1. zinc-blende SiGe, substitutional selenium on the silicon site (SeSi), an ordered alloy, charge +1, spin 1/2, about Td symmetry, nucleus: Ge with 4 Si at 2.40 Å, 6.6 Å from the atom with the most spin, mean of 12 alike: DD-PBE0 on HSE06 geometries (remark: the isotropic part lacks core polarization) isotropic ⁷³Ge hyperfine constant -2.85 MHz, b(⁷³Ge) (hyperfine tensor with A∥ = a + 2b) 0.00 MHz
2. diamond-cubic Ge (Fd-3m), Cr on Ge's site, at the measured lattice, charge -1, spin 3/2, about C3v symmetry, nucleus: Ge with 4 Ge at 2.43 to 2.46 Å, 3.96 Å from the atom with the most spin, mean of 3 alike: HSE06 (remark: may be spin-contaminated; sensitive to the k-mesh; rough, as it's sensitive to the k-mesh; the isotropic part lacks core polarization) isotropic ⁷³Ge hyperfine constant -2.66 MHz, b(⁷³Ge) (hyperfine tensor with A∥ = a + 2b) 0.15 MHz
3. α-quartz GeO$_{2}$ (P3$_{1}$21), substitutional titanium on the germanium site (TiGe), charge +1, spin 1/2, about C1 symmetry, nucleus: Ge with 4 O at 1.73 to 1.76 Å, 4.22 Å from the atom with the most spin: PBEsol on HSE06 geometries (remark: a lower, rearranged state exists; the isotropic part lacks core polarization) isotropic ⁷³Ge hyperfine constant 2.19 MHz, b(⁷³Ge) (hyperfine tensor with A∥ = a + 2b) -0.04 MHz
4. wurtzite AlN (P63mc), Ge on Al's site next to S on N's site, charge -1, spin 1/2, about Cs symmetry, nucleus: Ge with 2 N at 2.00 Å, 1 S at 2.52 Å and 2 Al at 2.58 Å, part of the defect and with the most spin: r2SCAN on HSE06 geometries (remark: the isotropic part lacks core polarization) isotropic ⁷³Ge hyperfine constant -74.6 MHz, b(⁷³Ge) (hyperfine tensor with A∥ = a + 2b) -28.9 MHz